According to PBEsol (partly with r²SCAN force constants) + T-matrix and Boltzmann transport, Mo on Si's site in 3C-SiC (F-43m) (neutral, 2 unpaired electrons) (remark: the same calculation in r2SCAN missed its lab check; leaves out scattering by the defect's spin or reorientation; may not be converged in the phonon mesh; rough, as it's largely extrapolated to long waves; from a small supercell, whose images affect the defect strongly) has a lattice thermal conductivity at 300 K for a defect concentration of 1 × 10²¹ cm⁻³ of 70.1 W/(m K). According to PBEsol (partly with r²SCAN force constants) + T-matrix and Boltzmann transport, an interstitial Fe atom in diamond (carbon) (charge +1, 1 unpaired electron, no free-carrier scattering) (remark: the same calculation in r2SCAN missed its lab check on dopants that give free carriers; leaves out scattering by the defect's spin or reorientation; rough, as it's largely extrapolated to long waves; from a small supercell, whose images affect the defect strongly) has a lattice thermal conductivity at 300 K for a defect concentration of 1 × 10²¹ cm⁻³ of 131 W/(m K). At the HSE06 (partly with r²SCAN force constants) + T-matrix and Boltzmann transport level, W on the Al site in cubic aluminium arsenide (charge +1, 2 unpaired electrons, no free-carrier scattering) (remark: the same calculation in r2SCAN missed its lab check on dopants that give free carriers; the defect's scattering is probably a little low; leaves out scattering by the defect's spin or reorientation) shows a k_L (300 K, defect conc. 1e17 cm⁻³) of 99.4 W/(m K), a lattice thermal conductivity (LTC) with 1 × 10^18 defects/cm^3 at T = 300 K of 93.9 W/(m K), a lattice thermal conductivity κ_l (300 K, 1e19 defects/cm³) of 69.1 W/(m K), a lattice contribution to the thermal conductivity at 300 K with 1 × 10²⁰ defects per cm³ of 30.0 W/(m K) and a lattice thermal conductivity at 300 K for a defect concentration of 1 × 10²¹ cm⁻³ of 9.47 W/(m K). At the PBEsol (partly with r²SCAN force constants) + T-matrix and Boltzmann transport level, Ta on the Zn site in rhombohedral IGZO (R3m, No. 160) (ordered model, charge +3, no free-carrier scattering, 1e20 defects/cm³, averaged over directions) (remark: the same calculation in r2SCAN missed its lab check on dopants that give free carriers; the defect's scattering is probably a little low; the real, disordered material conducts heat much less well) shows a k_L (T = 300 K, boundary scattering length 20 nm) of 4.25 W/(m K), a k_L (T = 300 K, boundary scattering length 100 nm) of 6.57 W/(m K) and a k_L (T = 300 K, boundary scattering length 1000 nm) of 10.6 W/(m K).